Calculated properties

Compound  Symmetry  System  Functional  D(E) averaged from about 0.2 eV below to about 0.2 eV above EF [states/eV per atom]
Pd₂TaHf₃  P4mm, No. 99  lattice fixed to that of Hf₃ZrPd₂  mBEEF  0.638
RhV₆Si  Pm3̄, No. 200  -  vdW-DF3-opt1  1.249